formula  case  method  remark  result
a shorted capacitor of polar (Pca21) HfO2 (001) between Ti-ended TiN(111) electrodes  10 cation planes thick, rock-salt TiN strained to fit the film, abrupt single-domain model, polarization counted from cubic fluorite  PBEsol on r2SCAN+rVV10 geometries  the same calculation in HSE06 missed its lab check  conduction-band offset from the electrode Fermi level (P away from the interface) 0.99 eV; electron SBH at the interface on the head side of the polarization vector 1.08 eV; Schottky barrier for holes ΦBp (P away from the contact) 3.39 eV; φBp at the interface where P points from the film into the electrode 3.30 eV
a shorted capacitor of tetragonal (P4mm) BaTiO3 (001) between Ru(0001) electrodes  11 cation planes thick, ending in TiO2, hcp Ru strained to fit the film, abrupt single-domain model  RPBE on r2SCAN+rVV10 geometries  the same calculation in HSE06 missed its lab check; carriers spilled into the film in r2SCAN+rVV10, so barriers and fields reflect a pinned band edge, not the interface  conduction-band offset from the electrode Fermi level (P away from the interface) 0.01 eV; electron SBH at the interface on the head side of the polarization vector -0.27 eV; Schottky barrier for holes ΦBp (P away from the contact) 1.87 eV; φBp at the interface where P points from the film into the electrode 2.15 eV
short-circuited TiN(111)/Al₀.₈₆B₀.₁₄N(0001)/TiN(111) capacitor with a wurtzite film and Ti-terminated electrodes  single-domain film 8 cation planes thick, less abundant cation ordered in zigzag chains, TiN in the rock-salt structure strained to match the film  PBEsol on r2SCAN+rVV10 geometries  the same calculation in HSE06 missed its lab check; an interface reacted  conduction-band offset from the electrode Fermi level (P away from the interface) 1.53 eV; electron SBH at the interface on the head side of the polarization vector 1.93 eV; Schottky barrier for holes ΦBp (P away from the contact) 2.91 eV; φBp at the interface where P points from the film into the electrode 2.51 eV
a shorted capacitor of polar (Pca21) Hf0.5Zr0.5O2 (001) between Mo(110) electrodes  8 cation planes thick, ordered alloy, bcc Mo strained to fit the film, abrupt single-domain model, polarization counted from cubic fluorite, with Al in place of the metal of the electrode's first plane at its top interface, polarized toward the top interface  LDA on r2SCAN+rVV10 geometries  the same calculation in HSE06 missed its lab check  conduction-band offset from the electrode Fermi level (P away from the interface) 1.17 eV; electron SBH at the interface on the head side of the polarization vector 0.39 eV; Schottky barrier for holes ΦBp (P away from the contact) 2.80 eV; φBp at the interface where P points from the film into the electrode 3.58 eV
Pt(111)/wz-Al₀.₆₇Sc₀.₃₃N(0001)/Pt(111) heterostructure under short-circuit conditions  8 cation monolayers, zigzag cation ordering, fcc Pt electrodes strained to the film's in-plane lattice, abrupt single-domain, electrode metal of the first plane at the top interface swapped for W, P pointing from the top interface toward the bottom one  PBEsol with a finer k-mesh on r2SCAN+rVV10 geometries  the same calculation in HSE06 missed its lab check  conduction-band offset from the electrode Fermi level (P away from the interface) 0.50 eV; electron SBH at the interface on the head side of the polarization vector 1.95 eV; Schottky barrier for holes ΦBp (P away from the contact) 2.43 eV; φBp at the interface where P points from the film into the electrode 0.98 eV
short-circuited Co(0001)/wurtzite Al₀.₇₅Y₀.₂₅N(0001)/Co(0001) capacitor  8 cation layers thick, ordered alloy with zigzag minority-cation chains, hcp Co strained to match the film, single domain, abrupt interfaces  RPBE on r2SCAN+rVV10 geometries  the same calculation in HSE06 missed its lab check  conduction-band offset from the electrode Fermi level (P away from the interface) 1.16 eV; electron SBH at the interface on the head side of the polarization vector 1.42 eV; Schottky barrier for holes ΦBp (P away from the contact) 1.69 eV; φBp at the interface where P points from the film into the electrode 1.43 eV
Mo(110)/wz-Al₀.₆₇Sc₀.₃₃N(0001)/Mo(110) heterostructure under short-circuit conditions  8 cation planes thick, ordered alloy with zigzag chains of the rarer cation, at -1% biaxial strain, bcc Mo strained to fit the film, abrupt single-domain model  TASK on r2SCAN+rVV10 geometries  the same calculation in HSE06 missed its lab check; the electrode is strained by up to 5.3%  conduction-band offset from the electrode Fermi level (P away from the interface) 1.35 eV; electron SBH at the interface on the head side of the polarization vector 1.22 eV; Schottky barrier for holes ΦBp (P away from the contact) 2.63 eV; φBp at the interface where P points from the film into the electrode 2.76 eV
short-circuited Ru(0001)/Pca2_1-Hf₀.₅Zr₀.₅O₂(111)/Ru(0001) heterostructure  6 cation planes thick, ordered alloy, hcp Ru strained to fit the film, abrupt single-domain model, polarization counted from cubic fluorite, with Zn in place of all the outermost cations and 1 O removed for each outermost cation at its top interface, polarized away from the top interface  RPBE on r2SCAN+rVV10 geometries  the same calculation in HSE06 missed its lab check  conduction-band offset from the electrode Fermi level (P away from the interface) 2.68 eV; electron SBH at the interface on the head side of the polarization vector 1.76 eV; Schottky barrier for holes ΦBp (P away from the contact) 1.44 eV; φBp at the interface where P points from the film into the electrode 2.35 eV
MFM capacitor of tetragonal (P4mm) PbZr₀.₅Ti₀.₅O₃ (001) with its Co-terminated CoAl(001) top and bottom electrodes shorted  16 cation planes thick, ending in (Zr,Ti)O2 below and PbO above, ordered alloy, CsCl-type CoAl strained to fit the film, abrupt single-domain model, polarized away from the top interface  HSE06 band edges on the r2SCAN+rVV10 line-up  this method missed its lab check; sensitive to spin; a band edge is near the Fermi level in r2SCAN+rVV10, so carriers may spill into the film  conduction-band offset from the electrode Fermi level (P away from the interface) 1.74 eV; electron SBH at the interface on the head side of the polarization vector 0.41 eV; Schottky barrier for holes ΦBp (P away from the contact) 1.81 eV; φBp at the interface where P points from the film into the electrode 3.14 eV
a shorted capacitor of polar (Pca21) Hf0.5Zr0.5O2 (001) between W(111) electrodes  8 cation planes thick, ordered alloy, bcc W strained to fit the film, abrupt single-domain model, polarization counted from cubic fluorite  LDA on r2SCAN+rVV10 geometries  the same calculation in HSE06 missed its lab check; the electrode is strained by up to 6.7%  electron SBH at the interface on the head side of the polarization vector 2.03 eV; φBp at the interface where P points from the film into the electrode 1.98 eV
Pd(001)/wz-AlN(0001)/Pd(001) heterostructure under short-circuit conditions  monodomain ferroelectric 8 cation layers thick, fcc Pd constrained to its in-plane lattice, abrupt interfaces  spin-polarized r2SCAN+rVV10 on geometries relaxed without spin  the same calculation in HSE06 missed its lab check  conduction-band offset from the electrode Fermi level (P away from the interface) 3.62 eV; electron SBH at the interface on the head side of the polarization vector 3.15 eV; Schottky barrier for holes ΦBp (P away from the contact) 1.29 eV; φBp at the interface where P points from the film into the electrode 1.76 eV
MFM capacitor of tetragonal (P4mm) PbTiO₃ (001) with its Ni-terminated NiAl(001) top and bottom electrodes shorted  16 cation planes thick, TiO₂ bottom and PbO top terminations, NiAl electrodes in the CsCl structure coherently strained to the film, atomically sharp monodomain model, downward polarization (away from the top interface)  LDA on r2SCAN+rVV10 geometries  the same calculation in HSE06 missed its lab check; carriers spilled into the film in r2SCAN+rVV10, so barriers and fields reflect a pinned band edge, not the interface  conduction-band offset from the electrode Fermi level (P away from the interface) 0.73 eV; electron SBH at the interface on the head side of the polarization vector -0.44 eV; Schottky barrier for holes ΦBp (P away from the contact) 0.83 eV; φBp at the interface where P points from the film into the electrode 2.00 eV
ferroelectric Pca2_1 Hf₀.₅Zr₀.₅O₂(001) film sandwiched between O-terminated IrO₂(100) electrodes under short-circuit conditions  8 cation planes thick, ordered alloy, rutile IrO2 strained to fit the film, abrupt single-domain model, polarization counted from cubic fluorite, with 1 O added for each outermost cation at its top interface, polarized toward the top interface  HSE06 band edges on the r2SCAN+rVV10 line-up  this method missed its lab check; carriers spilled into the film in r2SCAN+rVV10, so barriers and fields reflect a pinned band edge, not the interface  conduction-band offset from the electrode Fermi level (P away from the interface) 4.16 eV; electron SBH at the interface on the head side of the polarization vector 5.51 eV; Schottky barrier for holes ΦBp (P away from the contact) 1.65 eV; φBp at the interface where P points from the film into the electrode 0.30 eV
a shorted capacitor of wurtzite ZnO (0001) between Hf-ended HfN(111) electrodes  8 cation planes thick, rock-salt HfN strained to fit the film, single domain  r2SCAN+rVV10  the same calculation in HSE06 missed its lab check; an interface reacted; sensitive to the k-mesh; a band edge is near the Fermi level in r2SCAN+rVV10, so carriers may spill into the film  conduction-band offset from the electrode Fermi level (P away from the interface) -0.08 eV; electron SBH at the interface on the head side of the polarization vector -0.24 eV; Schottky barrier for holes ΦBp (P away from the contact) 1.26 eV; φBp at the interface where P points from the film into the electrode 1.43 eV
short-circuited W(110)/Pca2_1-ZrO₂(001)/W(110) heterostructure  8 cation planes thick, bcc W strained to fit the film, abrupt single-domain model, polarization counted from cubic fluorite, with 1 O added for each outermost cation at its top interface, polarized away from the top interface  LDA on r2SCAN+rVV10 geometries  the same calculation in HSE06 missed its lab check  conduction-band offset from the electrode Fermi level (P away from the interface) 1.58 eV; electron SBH at the interface on the head side of the polarization vector 1.61 eV; Schottky barrier for holes ΦBp (P away from the contact) 2.23 eV; φBp at the interface where P points from the film into the electrode 2.20 eV
MFM capacitor at 0 V (ferroelectric: Pca21 HfO₂ (111), both electrodes: Pd (111))  single-domain film of 6 cation layers, sharp interfaces, fcc Pd electrodes strained to the film lattice, P relative to cubic fluorite  HSE06 band edges on the r2SCAN+rVV10 line-up  this method missed its lab check  conduction-band offset from the electrode Fermi level (P away from the interface) 3.07 eV; electron SBH at the interface on the head side of the polarization vector 2.90 eV; Schottky barrier for holes ΦBp (P away from the contact) 3.04 eV; φBp at the interface where P points from the film into the electrode 3.21 eV
a shorted capacitor of polar (Pca21) Hf0.5Zr0.5O2 (001) between Ta-ended TaN(111) electrodes  8 cation planes thick, ordered alloy, rock-salt TaN strained to fit the film, abrupt single-domain model, polarization counted from cubic fluorite, with 1/2 N added for each outermost cation at its top interface, polarized away from the top interface  RPBE on r2SCAN+rVV10 geometries  the same calculation in HSE06 missed its lab check; an electrode reconstructed  conduction-band offset from the electrode Fermi level (P away from the interface) 0.91 eV; electron SBH at the interface on the head side of the polarization vector 1.65 eV; Schottky barrier for holes ΦBp (P away from the contact) 3.27 eV; φBp at the interface where P points from the film into the electrode 2.52 eV
ferroelectric Pca2_1 Hf₀.₅Zr₀.₅O₂(001) film sandwiched between Ti-terminated TiN(111) electrodes under short-circuit conditions  8 cation planes thick, ordered alloy, rock-salt TiN strained to fit the film, abrupt single-domain model, polarization counted from cubic fluorite, with 1/2 O removed and 1/2 F added for each outermost cation at its top interface, polarized away from the top interface  PBEsol with a finer k-mesh on r2SCAN+rVV10 geometries  the same calculation in HSE06 missed its lab check; the film became distorted at an interface  conduction-band offset from the electrode Fermi level (P away from the interface) 0.78 eV; electron SBH at the interface on the head side of the polarization vector 0.33 eV; Schottky barrier for holes ΦBp (P away from the contact) 3.23 eV; φBp at the interface where P points from the film into the electrode 3.68 eV
short-circuited IrAl(001)/Ga₀.₆₇Sc₀.₃₃N(0001)/IrAl(001) capacitor with a wurtzite film and Ir-terminated electrodes  t = 8 cation layers, ordered zigzag chains of minority cations, IrAl (CsCl type) strained to film, monodomain, abrupt interfaces  HSE06 band edges on the r2SCAN+rVV10 line-up  this method missed its lab check  conduction-band offset from the electrode Fermi level (P away from the interface) 2.43 eV; electron SBH at the interface on the head side of the polarization vector 2.24 eV; Schottky barrier for holes ΦBp (P away from the contact) 1.88 eV; φBp at the interface where P points from the film into the electrode 2.08 eV
MFM capacitor at 0 V (ferroelectric: Pca21 Hf₀.₅Zr₀.₅O₂ (111), both electrodes: Pt (111))  10 cation layers, ordered cation arrangement, fcc platinum pseudomorphic to the film, single ferroelectric domain, abrupt junctions, P relative to centrosymmetric cubic fluorite  PBEsol with a finer k-mesh on r2SCAN+rVV10 geometries  the same calculation in HSE06 missed its lab check; an electrode reconstructed  conduction-band offset from the electrode Fermi level (P away from the interface) 2.13 eV; electron SBH at the interface on the head side of the polarization vector 2.11 eV; Schottky barrier for holes ΦBp (P away from the contact) 1.89 eV; φBp at the interface where P points from the film into the electrode 1.91 eV
a shorted capacitor of wurtzite ZnO (0001) between IrAl(110) electrodes  8 cation planes thick, CsCl-type IrAl strained to fit the film, abrupt single-domain model  HSE06 band edges on the r2SCAN+rVV10 line-up  this method missed its lab check; the electrode is strained by up to 6.5%; an electrode reconstructed; a band edge is near the Fermi level in r2SCAN+rVV10, so carriers may spill into the film  conduction-band offset from the electrode Fermi level (P away from the interface) -0.11 eV; electron SBH at the interface on the head side of the polarization vector 0.29 eV; Schottky barrier for holes ΦBp (P away from the contact) 2.66 eV; φBp at the interface where P points from the film into the electrode 2.26 eV
short-circuited Mo(110)/Pca2_1-HfO₂(001)/Mo(110) heterostructure  8 cation planes thick, bcc Mo strained to fit the film, abrupt single-domain model, polarization counted from cubic fluorite, with 1/2 H added for each outermost cation at its top interface, polarized away from the top interface  LDA on r2SCAN+rVV10 geometries  the same calculation in HSE06 missed its lab check  conduction-band offset from the electrode Fermi level (P away from the interface) 1.46 eV; electron SBH at the interface on the head side of the polarization vector 1.99 eV; Schottky barrier for holes ΦBp (P away from the contact) 2.86 eV; φBp at the interface where P points from the film into the electrode 2.33 eV
a shorted capacitor of wurtzite Al0.67Sc0.33N (0001) between Ti-ended TiN(111) electrodes  8 cation planes thick, ordered alloy with zigzag chains of the rarer cation, rock-salt TiN strained to fit the film, abrupt single-domain model, with W in place of the metal of the electrode's first plane at its top interface, polarized toward the top interface  TASK on r2SCAN+rVV10 geometries  the same calculation in HSE06 missed its lab check; the electrode is strained by up to 5.6%; an electrode reconstructed  conduction-band offset from the electrode Fermi level (P away from the interface) 0.94 eV; electron SBH at the interface on the head side of the polarization vector 1.82 eV; Schottky barrier for holes ΦBp (P away from the contact) 3.06 eV; φBp at the interface where P points from the film into the electrode 2.18 eV
MFM capacitor at 0 V (ferroelectric: Pca21 Hf₀.₅Zr₀.₅O₂ (111), both electrodes: Rh (111))  6 cation planes thick, ordered alloy, fcc Rh strained to fit the film, abrupt single-domain model, polarization counted from cubic fluorite, with 1/2 N added for each outermost cation at its top interface, polarized away from the top interface  RPBE on r2SCAN+rVV10 geometries  the same calculation in HSE06 missed its lab check  conduction-band offset from the electrode Fermi level (P away from the interface) 2.40 eV; electron SBH at the interface on the head side of the polarization vector 1.96 eV; Schottky barrier for holes ΦBp (P away from the contact) 1.73 eV; φBp at the interface where P points from the film into the electrode 2.17 eV